Formula	Symmetry	System	Theory	Optical reflectance for 589 nm light [%]	n(589 nm)	Im(ñ) at 589 nm	n(193 nm)	Im(ñ) at 193 nm
Ir8Ni	I4/mmm, tetragonal	-1% biaxial strain in the (110) plane	r²SCAN	75.18	3.055	5.727	0.889	2.050
RhSeSO8	Cm, monoclinic	-	HLE16	16.30	2.325	0.234	1.475	0.419